{"compound": "YMnW2O8", "space_group": "P-1", "method": "r2SCAN+U", "bulk elastic modulus [GPa]": 139}
{"compound": "SnGe3", "space_group": "P-4m2", "method": "r2SCAN", "modulus of rigidity [GPa]": 43, "modulus of elasticity [GPa]": 104}
{"compound": "orthorhombic Sc2OSe2", "space_group": "Pnma, no. 62", "method": "HSE06", "magnetic moment per atom [Bohr magnetons per atom]": 0.00}
{"compound": "La3ZnGaGe4", "space_group": "Cm", "method": "r2SCAN", "r2SCAN electron-phonon resistivity at room temperature in the lowest-resistivity direction, including any SOC correction [uOhm cm]": 48.51}
{"compound": "trigonal Ca2SrO3", "space_group": "P-3m1, no. 164", "system": "(10-12) slab", "method": "r2SCAN", "E_surf [J m-2]": 0.69}
{"compound": "tetragonal VHfGe", "space_group": "I4/mmm, no. 139", "method": "r2SCAN", "cell volume per atom [Å³/atom]": 16.6}
{"compound": "orthorhombic CdMg2SeS2", "space_group": "Cmc21, no. 36", "system": "(010) slab", "method": "r2SCAN+rVV10", "E_surf [J m-2]": 0.62}
{"compound": "tetragonal ZnTbSbO", "space_group": "P4/nmm, no. 129", "method": "r2SCAN", "cell volume per atom [Å³/atom]": 19.6}
{"compound": "3C-AlN", "expt.": "AlN (hexagonal, P63mc): formation enthalpy = -318.6 kJ/mol", "method": "HSE06", "enthalpy of formation [eV per atom]": -1.49}
{"compound": "monoclinic ErLiCl4", "space_group": "P2/c, no. 13", "method": "a model fitted to full electron-phonon transport (PBEsol, on bands fitted to HSE06's)", "optimal orientation-averaged n-type S²σ from a model fitted to full e-ph matrix elements [μW/(cm K²)]": 1.7}
{"compound": "orthorhombic CuMg2Ba", "space_group": "Cmcm, no. 63", "method": "Meep, on r2SCAN", "image contrast of the mask's dense lines [%]": 95.9, "mask-induced best-focus difference between two pitches [nm]": 20.3}
{"compound": "Y2ZnO2", "space_group": "I4/mmm", "method": "r2SCAN", "modulus of rigidity [GPa]": 34, "modulus of elasticity [GPa]": 88}